Computed values

With HSE06 at r2SCAN's lattice, we obtain for the boron-vacancy pair (B_{Al}–Vac_{Al}) in wurtzite aluminum nitride (P6₃mc) (charge 0, C1 symmetry) (remark: the ground state's spin is unsure) a bond length B-N (the shortest at the defect) of 1.593 Å.